Crystal, Case, Theory, Remark, out-of-plane IR intensity per cell [km/mol]
α-cristobalite SiO₂(101) slab bearing 4.9 NH₂ per square nanometer of surface, "band of the N-H stretch of weakly hydrogen-bonded NH2 bonded to Hf and Si (one mode per cell) at the reacting site after the step N-H* + Hf(NEtMe)4 → N-Hf(NEtMe)3* + HNEtMe, 1.6 nm² per periodic cell", PBEsol, not checked against measurements; one of several forms of this termination; the product may have lower forms, 0.7
clean Si(001)-(2×1) surface, "band of the umbrella of CH3 bonded to Si (one mode per cell) at the reacting site after the step SiH3CH3(g) → SiH2CH3* + H* (at neighbouring atoms of two dimers in one row (bare Si and bare Ge)), 2.4 nm² per periodic cell", PBEsol, not checked against measurements; the product may have lower forms, 1.8